First-principles data

rhombohedral Lu2C3N6 [R32, No. 155], (10-10) biaxial strain, ε∥ = +2.25%, ε⊥ = 0 by GGA-PBEsol -> frequency of the lowest Γ-point optical mode (negative values denote imaginary frequencies) 92.32 cm^-1, average electronic part of the relative permittivity 3.907, static refractive index n(0) averaged over directions 1.977
cubic Rb2HgTe [Fm-3m, No. 225] by r²SCAN -> calculated E_gap 2.34 eV